Computed values

r²SCAN+rVV10 predicts that Pt3GeSi2 in Cm has a formation enthalpy of -0.4 eV atom⁻¹.